Computed values

formula & symmetry & case & method & result \\
\hline
HoOsIrP$_{2}$(001) & P4/nmm & - & RPBE & DFT (RPBE) adsorption energy for N* 0.62 eV; DFT (RPBE) adsorption energy for O* 0.56 eV; RPBE adsorption energy difference E$_{ads}$(N) − E$_{ads}$(O) 0.06 eV \\
LaNiSi(112) & I4$_{1}$md & - & RPBE & DFT (RPBE) adsorption energy for N* -0.99 eV \\
WC-type MoC(10$\bar{1}$0) & - & - & RPBE & DFT (RPBE) adsorption energy for N* -1.11 eV \\
Co$_{2}$Rh$_{4}$AsP$_{2}$(001) & I4mm & - & RPBE & DFT (RPBE) adsorption energy for N* -0.22 eV; DFT (RPBE) adsorption energy for O* 0.75 eV; RPBE adsorption energy difference E$_{ads}$(N) − E$_{ads}$(O) -0.97 eV \\
ReIrPt2 & P63/mmc & (0001) surface & RPBE & DFT (RPBE) adsorption energy for N* -0.44 eV; DFT (RPBE) adsorption energy for O* 0.29 eV; RPBE adsorption energy difference E$_{ads}$(N) − E$_{ads}$(O) -0.73 eV \\